First-principles data

Within DFT-PBEsol, Al₂AsN (Cm) (-1% (010) biaxial strain) is found to have a volume of 15.4 Å³/atom.
InCo3BiS2 (R-3m) (+3% biaxial strain in the (0001) plane) was studied in DFT-PBEsol, where its calculated band gap equals 0.00 eV.
Within MACE-MPA-0 (machine-learned potential), HgV₂S₄ (Fd-3m) is found to have a formation energy of -0.66 eV/atom.
Within DFT-PBE, Na₂BaSnO₄ (P-6m2) (fixed Na₂PbSnO₄ cell) is found to have a mean distance to the nearest neighbour of 2.175 Å and a mean distance from the Ba site to its 3 nearest neighbours of 2.322 Å.